DFT results

With RPA+rSE@PBEsol//r2SCAN+rVV10, we obtain for adsorbed PH₃ on a bare monoclinic HfO₂ (-111) surface (associative (non-dissociative) adsorption at 0.76 nm⁻²) (remark: not checked against measurements) a ΔE_ads (negative means binding) of -0.81 eV.
Calculations on RuO₄ adsorbed on Cl-terminated Si(100)-(2×1) with one Cl per dimer atom (associative (non-dissociative) adsorption at 0.85 nm⁻²) with ωB97M-V//r2SCAN+rVV10 (remark: not checked against measurements; at best metastable, as a reacted form is lower in r2SCAN+rVV10; a bond of the surface opens) yield a ΔE_ads (negative means binding) of -3.22 eV.
Calculations on MgCp2 adsorbed on amorphous Al2O3 with 7.2 OH per nm² (associative (non-dissociative) adsorption at 0.90 nm⁻²) with ωB97M-V//r2SCAN+rVV10 (remark: not checked against measurements; partly dissociated, with a bond stretched by over 18%; one small patch, and a learned potential made the glass; the surface is metastable, as it has a lower form; a bond of the surface opens) yield a ΔE_ads (negative means binding) of -1.78 eV.
With r2SCAN+rVV10, we obtain for [AlMe2(OiPr)]2 adsorbed on α-cristobalite SiO2(101) with 4.9 single silanols per nm² (coverage 0.61 per nm², intact) (remark: this method missed its lab check) a ΔE_ads (negative means binding) of -0.95 eV.